DFT results

PET-OMAD-S (machine-learned potential) gives barium gold nitride (Ba2AuN) [R3m, no. 160] a ΔEf of -0.52 eV/atom.
PBEsol gives PbZn3SSe3 [P3m1, no. 156] a ΔEf of -0.56 eV/atom.
HSE06 gives Mg2CdZnTe3Se [Pmm2, no. 25] a ΔEf of -0.87 eV/atom.
LDA gives the Pd-Au-Cu-In compound PdAuCuIn [Pmmm, no. 47] (remark: doubtful: it includes the strain energy of another functional's geometry) a ΔEf of -0.26 eV/atom.
TM gives potassium tantalum fluoride (KTaF6) [Fm-3m, no. 225] a ΔEf of -3.23 eV/atom.
PET-MAD-S 1.6 (machine-learned potential) predicts that Mg4LaSi3 [P4/mmm] has a ΔEf of -0.39 eV/atom.
PBEsol gives the Pd-Ni-Sn compound PdNiSn4 [P4/mmm, no. 123] a ΔEf of -0.32 eV/atom.
r2SCAN gives Ca2Mn2Rh2AsP3 [C2] a ΔEf of -0.83 eV/atom.